Calculated properties

With harmonic transition-state theory on r2SCAN+rVV10//rev-vdW-DF2, we obtain for the reaction TiCl4* + SiH3* → TiCl3* + SiH3Cl* on Si-terminated C49-TiSi2(021) (axes a < c < b) (remark: the same calculation in rev-vdW-DF2 missed its lab check on barriers; a lower minimum lies just before the saddle; DFT didn't follow the whole path) a log10 of the forward rate constant in s⁻¹ at 200 °C, per site at unit coverages of 3.2, a log10 of the forward rate constant in s⁻¹ at 300 °C, per site at unit coverages of 4.7 and a log10 of the forward rate constant in s⁻¹ at 400 °C, per site at unit coverages of 5.8.
With harmonic transition-state theory on rev-vdW-DF2, we obtain for the reaction Rh(CH2CHCH2)2* + H* → Rh(CH2CHCH2)* + CH3CHCH2* on Rh(111) (remark: this method missed its lab check on barriers; the saddle is only one stage's, and another may be higher; DFT didn't follow the whole path) a log10 of the forward rate constant in s⁻¹ at 200 °C, per site at unit coverages of 3.2, a log10 of the forward rate constant in s⁻¹ at 300 °C, per site at unit coverages of 4.9, a log10 of the forward rate constant in s⁻¹ at 400 °C, per site at unit coverages of 6.2 and a log10(k_rev/s⁻¹) at 300 °C, per site at unit coverages of 6.8.
With harmonic transition-state theory on rev-vdW-DF2, we obtain for ring cleavage of surface-bound cyclo[CCCH(O)CHCH] to give the open-chain species CCHCHCH(C)O* on Ir(211) (remark: this method missed its lab check on barriers) a log10 kf(200 °C) in s⁻¹ of 4.8, a log10 kf(300 °C) in s⁻¹ of 6.3, a log10 kf(400 °C) in s⁻¹ of 7.3 and a log10 of the reverse rate coefficient in s⁻¹ at 300 °C of 0.5.
Calculations on the reaction Al(CH3)3Cl* → Al(CH3)3* + Cl* on Al/Rh-terminated RhAl(110) with harmonic transition-state theory on RPBE//rev-vdW-DF2 (remark: a pose with a barely broken bond is lower) yield a log10 kf(200 °C) in s⁻¹ of 11.4, a log10 kf(300 °C) in s⁻¹ of 11.6 and a log10 kf(400 °C) in s⁻¹ of 11.7.
With harmonic transition-state theory on RPBE//rev-vdW-DF2, we obtain for the conversion of CH* + O* to OH* + C* on the Ru(101̄1) slab a log10 of the forward rate constant in s⁻¹ at 200 °C, per site at unit coverages of -5.6, a log10 of the forward rate constant in s⁻¹ at 300 °C, per site at unit coverages of -2.3, a log10 of the forward rate constant in s⁻¹ at 400 °C, per site at unit coverages of 0.1 and a log10(k_rev/s⁻¹) at 300 °C, per site at unit coverages of 2.5.
Calculations on the reaction Cu(acac)2* → Cu(acac)* + acac* on Al-terminated θ-CuAl2(001) precovered with 1.6 acac per nm² (1.83 nm² cell, acac: acetylacetonate) with harmonic transition-state theory on RPBE//rev-vdW-DF2 (remark: the surface itself rearranges; the layer rearranges into a higher form than its reference, and a lower one may exist; it may split as it lands; the barrier may be far too high, as the path may not begin at the reactant's lowest pose; the saddle has no imaginary mode on a rigid slab; may be too fast, as any rise to the separated fragments isn't counted) yield a log10 kf(200 °C) in s⁻¹ of 3.0, a log10 kf(300 °C) in s⁻¹ of 4.7 and a log10 kf(400 °C) in s⁻¹ of 5.8.
With harmonic transition-state theory on optB88-vdW//rev-vdW-DF2, we obtain for the reaction CH3C(CH3)N* → CH3C(CH2)N* + H* on N-terminated ε-TaN(10-11) (remark: the same calculation in rev-vdW-DF2 missed its lab check on barriers) a log10 kf(200 °C) in s⁻¹ of 6.1, a log10 kf(300 °C) in s⁻¹ of 7.3, a log10 kf(400 °C) in s⁻¹ of 8.1 and a log10(k_rev/s⁻¹) at 300 °C, per site at unit coverages of -1.9.
Calculations on the reaction COOH* → COH* + O* on Mo(111) with harmonic transition-state theory on rev-vdW-DF2 (remark: this method missed its lab check on barriers) yield a log10 kf(200 °C) in s⁻¹ of 3.9, a log10 kf(300 °C) in s⁻¹ of 5.5, a log10 kf(400 °C) in s⁻¹ of 6.6 and a log10(k_rev/s⁻¹) at 300 °C, per site at unit coverages of -1.0.
Calculations on the reaction Ti(N(CH3)2)3Cp(NH)* + H* → Ti(N(CH3)2)2Cp(NH)* + HN(CH3)2* on N/Ti-terminated TiN(100) with harmonic transition-state theory on RPBE//rev-vdW-DF2 (remark: a lower path, on which other bonds change too, may exist) yield a log10 of the forward rate constant in s⁻¹ at 200 °C, per site at unit coverages of 5.7, a log10 of the forward rate constant in s⁻¹ at 300 °C, per site at unit coverages of 6.9, a log10 of the forward rate constant in s⁻¹ at 400 °C, per site at unit coverages of 7.7 and a log10(k_rev/s⁻¹) at 300 °C, per site at unit coverages of -9.5.
With harmonic transition-state theory on r2SCAN+rVV10//rev-vdW-DF2, we obtain for the dissociation step *CH₃C(CH)NCHCHNC(CH)CH₃ → *CH₃C(CH)NCHCHN + *CH₃CCH on the (110) facet of NiAl terminated by both Al and Ni (remark: the same calculation in rev-vdW-DF2 missed its lab check on barriers) a log10 kf(200 °C) in s⁻¹ of 0.9, a log10 kf(300 °C) in s⁻¹ of 3.0, a log10 kf(400 °C) in s⁻¹ of 4.5 and a log10(k_rev/s⁻¹) at 300 °C, per site at unit coverages of -3.0.
Calculations on the reaction CH3C(O)N* → CH3CN* + O* on Cu(111) with harmonic transition-state theory on optB88-vdW//rev-vdW-DF2 (remark: the same calculation in rev-vdW-DF2 missed its lab check on barriers) yield a log10 kf(200 °C) in s⁻¹ of 2.1, a log10 kf(300 °C) in s⁻¹ of 4.1, a log10 kf(400 °C) in s⁻¹ of 5.4 and a log10(k_rev/s⁻¹) at 300 °C, per site at unit coverages of 9.5.
With harmonic transition-state theory on r2SCAN+rVV10//rev-vdW-DF2, we obtain for the reaction cyclo[CH2CH2CH2CH2CH2]* → cyclo[CH2CH2CH2CH2CH]* + H* on Co/Si-terminated CoSi(100) (remark: the same calculation in rev-vdW-DF2 missed its lab check on barriers; the slab's lower magnetic state isn't used) a log10 kf(200 °C) in s⁻¹ of 5.7, a log10 kf(300 °C) in s⁻¹ of 6.9, a log10 kf(400 °C) in s⁻¹ of 7.6, a log10(k_rev/s⁻¹) at 300 °C, per site at unit coverages of 7.6 and a log₁₀ of the surface reaction probability per collision from the gas phase at 300 °C of -3.2.
With harmonic transition-state theory on rev-vdW-DF2, we obtain for HF_ads + O_ads -> OH_ads + F_ads on t-WSi₂(112) (Si-terminated) (remark: this method missed its lab check on barriers; the surface itself rearranges; a lower minimum lies just before the saddle; the saddle is mainly another motion than the bond's breaking) a log10 of the forward rate constant in s⁻¹ at 200 °C, per site at unit coverages of 13.0, a log10 of the forward rate constant in s⁻¹ at 300 °C, per site at unit coverages of 13.1 and a log10 of the forward rate constant in s⁻¹ at 400 °C, per site at unit coverages of 12.8.
With harmonic transition-state theory on RPBE//rev-vdW-DF2, we obtain for the reaction AlH(Cp)* → Al(Cp)* + H* on Al-terminated γ-TiAl(110) a log10 kf(200 °C) in s⁻¹ of 8.6, a log10 kf(300 °C) in s⁻¹ of 9.5, a log10 kf(400 °C) in s⁻¹ of 10.2 and a log10(k_rev/s⁻¹) at 300 °C, per site at unit coverages of 5.2.
Calculations on splitting of chemisorbed Al(CH₃)₂ClF into adsorbed Al(CH₃)₂Cl and a fluorine adatom on Al-terminated RuAl(100) with harmonic transition-state theory on optB88-vdW//rev-vdW-DF2 (remark: the same calculation in rev-vdW-DF2 missed its lab check on barriers) yield a log10 kf(200 °C) in s⁻¹ of 5.0, a log10 kf(300 °C) in s⁻¹ of 6.1, a log10 kf(400 °C) in s⁻¹ of 6.8 and a log10(k_rev/s⁻¹) at 300 °C, per site at unit coverages of 9.8.
With harmonic transition-state theory on r2SCAN+rVV10//rev-vdW-DF2, we obtain for the reaction cyclo[CH2CHCHCHCHCH]* → C6H6* + H* on Al-terminated Al3Ti(110) (remark: the same calculation in rev-vdW-DF2 missed its lab check on barriers) a log10 kf(200 °C) in s⁻¹ of 6.8, a log10 kf(300 °C) in s⁻¹ of 8.0, a log10 kf(400 °C) in s⁻¹ of 8.9 and a log10(k_rev/s⁻¹) at 300 °C, per site at unit coverages of 3.3.
Calculations on splitting of chemisorbed CH₃NCH₂ into adsorbed CH₃NCH and a hydrogen adatom on Si-terminated Mo₃Si(110) with harmonic transition-state theory on rev-vdW-DF2 (remark: this method missed its lab check on barriers) yield a log10 kf(200 °C) in s⁻¹ of 6.8, a log10 kf(300 °C) in s⁻¹ of 8.0, a log10 kf(400 °C) in s⁻¹ of 8.9, a log10(k_rev/s⁻¹) at 300 °C, per site at unit coverages of 10.0 and a log₁₀ of the surface reaction probability per collision from the gas phase at 300 °C of 0.0.
With harmonic transition-state theory on r2SCAN+rVV10//rev-vdW-DF2, we obtain for the reaction ScCp2Cl* + H* → ScCpCl* + CpH* on Al/Sc-terminated Al3Sc(111) (remark: the same calculation in rev-vdW-DF2 missed its lab check on barriers; DFT didn't follow the whole path; an earlier saddle may be higher) a log10 of the forward rate constant in s⁻¹ at 200 °C, per site at unit coverages of 6.0, a log10 of the forward rate constant in s⁻¹ at 300 °C, per site at unit coverages of 7.1, a log10 of the forward rate constant in s⁻¹ at 400 °C, per site at unit coverages of 7.9 and a log10(k_rev/s⁻¹) at 300 °C, per site at unit coverages of 8.7.
With harmonic transition-state theory on rev-vdW-DF2, we obtain for the reaction SiClF3* → SiF3* + Cl* on Si-terminated NiSi2(111) (remark: this method missed its lab check on barriers) a log10 kf(200 °C) in s⁻¹ of 4.8, a log10 kf(300 °C) in s⁻¹ of 6.1, a log10 kf(400 °C) in s⁻¹ of 7.0, a log10(k_rev/s⁻¹) at 300 °C, per site at unit coverages of -0.8 and a log₁₀ of the surface reaction probability per collision from the gas phase at 300 °C of -7.7.
With harmonic transition-state theory on RPBE//rev-vdW-DF2, we obtain for CH₃N(C)CH₂CH(ads) → CH₃N(C)CH₂C(ads) + H(ads) on CoAl(110) with mixed Al/Co termination (remark: the program warned about an electronic state) a log10 kf(200 °C) in s⁻¹ of 12.5, a log10 kf(300 °C) in s⁻¹ of 12.6, a log10 kf(400 °C) in s⁻¹ of 12.7 and a log10(k_rev/s⁻¹) at 300 °C, per site at unit coverages of 6.3.
Calculations on the elementary step SiHN(CH₃)₂* → N(CH₃)₂* + SiH* on the Ru/Si-terminated (110) surface of RuSi in the CsCl structure type with harmonic transition-state theory on RPBE//rev-vdW-DF2 yield a log10 kf(200 °C) in s⁻¹ of 2.4, a log10 kf(300 °C) in s⁻¹ of 4.3, a log10 kf(400 °C) in s⁻¹ of 5.7 and a log10(k_rev/s⁻¹) at 300 °C, per site at unit coverages of 12.6.
With harmonic transition-state theory on optB88-vdW//rev-vdW-DF2, we obtain for the reaction HCN* → CN* + H* on Mo/Si-terminated tetragonal MoSi2(110) (remark: the same calculation in rev-vdW-DF2 missed its lab check on barriers; a much lower path may exist) a log10 kf(200 °C) in s⁻¹ of -1.4, a log10 kf(300 °C) in s⁻¹ of 1.4, a log10 kf(400 °C) in s⁻¹ of 3.3, a log10(k_rev/s⁻¹) at 300 °C, per site at unit coverages of 7.4 and a log₁₀ of the surface reaction probability per collision from the gas phase at 300 °C of 0.0.
With harmonic transition-state theory on rev-vdW-DF2, we obtain for the reaction Ir(cyclo[CH2CH2CHCHCH2CHCHCH])(EtCp)* → Ir(EtCp)* + cyclo[CH2CH2CHCHCH2CHCHCH]* on Al/Ir-terminated IrAl(110) (remark: this method missed its lab check on barriers) a log10 kf(200 °C) in s⁻¹ of 3.6, a log10 kf(300 °C) in s⁻¹ of 5.3, a log10 kf(400 °C) in s⁻¹ of 6.5 and a log10(k_rev/s⁻¹) at 300 °C, per site at unit coverages of 1.4.
Calculations on the reaction CN* → C* + N* on Si-terminated TaSi2(10-12) with harmonic transition-state theory on r2SCAN+rVV10//rev-vdW-DF2 (remark: the same calculation in rev-vdW-DF2 missed its lab check on barriers; the surface itself rearranges) yield a log10 kf(200 °C) in s⁻¹ of 2.3, a log10 kf(300 °C) in s⁻¹ of 4.1, a log10 kf(400 °C) in s⁻¹ of 5.4 and a log10(k_rev/s⁻¹) at 300 °C, per site at unit coverages of -0.4.